Simulation summary

formula & symmetry & system & theory & remark & result \\
\hline
TaSnTiS₆ & P3m1 & neutral interstitial Ti (Tiᵢ), 36-site supercell & GGA-PBEsol & - & DOS near E_F (about ±0.4 eV) 0.444 states/eV per atom \\
AuSn4 & Ccce & (110) surface, 11.4 Å film & DFT-LDA & - & mean nearest-neighbor separation 2.771 Å; separation of the film's two opposite outermost atomic planes 10.33 Å; shortest interatomic distance 2.715 Å \\
SnAl₄Cu₄Pd & Cm & neutral Al-on-Cu antisite (AlCu) (next to 4 Al, 3 Cu, 1 Pd and 2 Sn), 30-site supercell & GGA-PBEsol & - & DOS near E_F (about ±0.4 eV) 0.255 states/eV per atom \\
CoTiZrSi₂(100) surface & I4̄m2 & slab thickness = 3.8 Å & r²SCAN & - & DOS near E_F (about ±0.2 eV) 0.473 states/eV per atom; electron spin polarization in an energy window around E_F -22.67 %; highest spin moment of any atom 0.488 μ_B \\
rock-salt TiN & - & neutral interstitial C atom (Cᵢ), supercell size: 32 atoms, chemical potential limit: N-rich & PET-OMAD-S (machine-learned potential) & - & formation energy E_f 5.77 eV \\
ordered Hg₀.₅Zn₀.₅Te(112̄0) surface & R3m & slab thickness = 4.5 Å & GGA-PBE & - & surface energy 0.11 J/m^2 \\
MgS(101̄0) surface & P6₃mc & slab thickness = 6.9 Å & GGA-PBEsol & doubtful: it includes the strain energy of another functional's geometry & surface energy 0.69 J/m^2 \\
BN & P-6m2 & sheet, 4 layers & DFT-LDA & - & cleaving energy 0.17 J/m^2 \\